Computed values

We ran harmonic transition-state theory on RPBE//rev-vdW-DF2 on CHCHCHCHCCHC* + O* -> CCHCHCHCCHC* + OH* on Ru (10-11) and found that its log10 of the forward rate constant in site⁻¹ s⁻¹ at 200 °C and unit coverages is 0.2, its log10 of the forward rate constant in site⁻¹ s⁻¹ at 300 °C and unit coverages is 2.5, its log10 of the forward rate constant in site⁻¹ s⁻¹ at 400 °C and unit coverages is 4.1 and its log10 kb (s⁻¹ per site, unit coverages) at 300 °C is 1.5.